First-principles data

Within HSE, Hf2GaAl (Fm-3m) is found to have a formation energy of -0.2 eV atom⁻¹.
Ir5LiAl4 (P4/mmm) was studied in GGA-PBEsol, where its formation energy equals -0.8 eV atom⁻¹.
Ti₃AlN₄ (No. 221) was studied in LDA, where its formation energy equals -2.2 eV atom⁻¹.
Within optB88-vdW, K₄H₄TeSSe₂ (No. 8) is found to have a formation energy of -0.7 eV atom⁻¹.